Simulation summary

[r2SCAN meta-GGA] Y₈VNi₇Bi₈(110) slab (F4̄3m, No. 216): surface energy per unit area = 1.14 J m-2
[r2SCAN+rVV10] HfTi₂O (Cmmm, No. 65): formation energy from the elements = -1.59 eV/atom
[r2SCAN meta-GGA] Ba₃FeNb₂O₉(101) slab (P3̄m1, No. 164): surface energy per unit area = 0.91 J m-2
[r2SCAN+rVV10] Zr₅CuSb₃(101̄0) slab (P6₃/mcm, No. 193): work function = 4.18 eV
[r2SCAN meta-GGA] Ti₂Co₃Sn(101̄4) slab (P3̄m1, No. 164): surface energy per unit area = 2.10 J m-2
[r2SCANh] Mg₃Zn₁₂SnSe₁₆ (Cm, No. 8), nonmagnetic calculation: density = 4.85 g/cm³
[r2SCAN meta-GGA] YHf2N3 (C2/m): G-modulus = 170 GPa, Young's modulus E = 414 GPa
[RPBE] Sc₅O₆(131) slab (C2/m, No. 12) (remark: on (131), next to Sc): RPBE activation energy for CH₄ dissociation from the gas phase = 1.08 eV, CH₄ dissociation TS energy (RPBE) = 1.08 eV, dissociative chemisorption energy of CH₄ with fragments on neighbouring sites at the RPBE level = -0.31 eV